With optB88-vdW, we obtain for Y2Rh3Ge (R-3m, no. 166) an enthalpy of formation of -0.90 eV atom⁻¹. With SCAN, we obtain for HfIr2Zn (Fm-3m) an enthalpy of formation of -0.83 eV atom⁻¹. Calculations on AlTaO4 (Cmmm, no. 65) with MACE-MPA-0 (machine-learned potential) yield an enthalpy of formation of -3.06 eV atom⁻¹. With PET-MAD-S 1.6 (machine-learned potential), we obtain for Rb2NbSeI2Br3 (Fmm2) an enthalpy of formation of -1.43 eV atom⁻¹. With LDA, we obtain for BaRh3Ge2 (P6/mmm, no. 191) (remark: doubtful: it includes the strain energy of another functional's geometry) an enthalpy of formation of -0.69 eV atom⁻¹. Calculations on Zr4Se7S (Cm, no. 8) with LDA (remark: doubtful: it includes the strain energy of another functional's geometry) yield an enthalpy of formation of -1.41 eV atom⁻¹. With WC, we obtain for BaCaIn2N2 (Imma, no. 74) an enthalpy of formation of -0.64 eV atom⁻¹. Calculations on Rb3AuI2 (I4/mmm) with rev-vdW-DF2 yield an enthalpy of formation of -1.26 eV atom⁻¹. Calculations on Ca6SiGeO2 (Imm2) with PBEsol yield an enthalpy of formation of -1.59 eV atom⁻¹. Calculations on BaMg2O3 (Immm, no. 71) with revTPSS (remark: doubtful: it includes the strain energy of another functional's geometry) yield an enthalpy of formation of -2.68 eV atom⁻¹. Calculations on Ti2NiAg (P4/mmm, no. 123) with AM05 (remark: doubtful: it includes the strain energy of another functional's geometry) yield an enthalpy of formation of -0.15 eV atom⁻¹. Calculations on BaCdAu2Zn (F222) with HSE06 yield an enthalpy of formation of -0.48 eV atom⁻¹. Calculations on MgTaIr2 (Pmmm, no. 47) with LDA yield an enthalpy of formation of -0.52 eV atom⁻¹. With LDA, we obtain for CsRb2TlCl4 (P2/m, no. 10) an enthalpy of formation of -2.03 eV atom⁻¹. With HSE06, we obtain for MgHg2Se3 (Cmc21) an enthalpy of formation of -0.67 eV atom⁻¹. In experiments on ZnGeAs2 (I-42d), the formation enthalpy is -73.2 kJ/mol. Calculations on chalcopyrite ZnGeAs2 (I-42d) with WC yield an enthalpy of formation of -0.08 eV atom⁻¹.